compound & system & functional & weight of Ti-centered 3d orbitals in the vertical-ionization hole orbital [%] & weight of Ti-centered 4s orbitals in the vertical-ionization hole orbital [%] & fraction of the vertically ionized orbital outside the occupied free-atom shells [%] & r.m.s. radius of the orbital that loses an electron on vertical ionisation [Å] \\
\hline
gaseous TiF(OH)2 & name: fluorodihydroxotitanium & ωB97M-V//ωB97X-D3(BJ) & 76 & 16 & 6 & 1.2 \\